The (010) facet of orthorhombic ZrGeO4 in Cmmm (16.9 Å thick) was studied in r²SCAN, where its calculated energy band gap equals 1.57 eV.
Within HSE06@PBE, rhombohedral AlYO3 in R-3c is found to have a calculated energy band gap of 7.09 eV.